cubic strontium zirconate (space group Pm-3m, cubic), fixed SrTiO3 cell | DFT-PBEsol | average nearest-neighbor distance: 2.111 Å | Zr-site bond length averaged over the 6 nearest neighbours: 1.949 Å
Ag3In4Bi (space group Pm) | DFT-PBEsol | Bi-site bond length averaged over the 5 nearest neighbours: 3.045 Å
orthorhombic ordered Sn0.5Ge0.25Si0.25O2 (space group Cmm2, orthorhombic), under biaxial strain of +3% in the (010) plane, other dimensions fixed | MACE-MPA-0 (machine-learned potential) | energy difference ΔE with respect to the unstrained lattice: 30.36 meV/atom | average in-plane stress (σ_xx + σ_yy)/2 (tensile > 0): 14.07 GPa
cubic Zr4Co7Ge6 (space group Im-3m, cubic) | DFT (LDA) | N(E) within ~0.4 eV of E_F: 0.551 states/eV per atom
hexagonal WSTe (space group P-6m2, hexagonal), biaxial ε_∥ = -2.4%, (0001) plane | DFT (LDA) (remark: doubtful: the gap is so narrow that the bands may be crossed or inverted) | calculated band gap E_g: 0.02 eV
monoclinic ZrGe3Si2N8 (space group C2, monoclinic) | DFT (LDA) | calculated band gap E_g: 1.69 eV
CNb2 (space group P-3m1) | DFT-PBEsol | calculated density: 7.938 g cm⁻³ | average nearest-neighbor distance: 2.180 Å | a-axis length: 3.109 Å | length of lattice vector c: 4.944 Å | Nb-site bond length averaged over the 3 nearest neighbours: 2.180 Å [measured: density = 7.85 g/cm³ (Mo2C type, x-ray), a = 3.128, c = 4.974 Å (Mo2C type, pseudohexagonal)]
orthorhombic ordered LiTa0.5Nb0.5O3 (space group Amm2, orthorhombic), under an applied pressure of 20 GPa | DFT-PBEsol | distance from niobium to the furthest atom in its first coordination sphere: 1.943 Å | ΔV/V: -19.15 %